Calculated properties

BaCoCu₂ in #166 was studied in DFT-r2SCAN, where its density of states within about 0.2 eV of the Fermi energy equals 0.533 states/eV per atom, its ⟨v_F⟩ equals 3.668 10⁵ m/s, its spin polarization ratio near the Fermi energy equals -23.58 %, its arithmetic mean of the Voigt and Reuss shear moduli equals 20.30 GPa, its VRH-averaged elastic modulus E equals 54.33 GPa and its C11 equals 120.1 GPa.